According to r2SCAN, a nearest-neighbor B<sub>Ga</sub>–V<sub>Ga</sub> pair in hexagonal GaN (q = -2, point group C1) (remark: the defect has a further local mode, which wasn't calculated) has an average distance between the defect B atom and 2 neighboring N atoms of 1.618 Å and a total spin magnetic moment of 1 Bohr magnetons.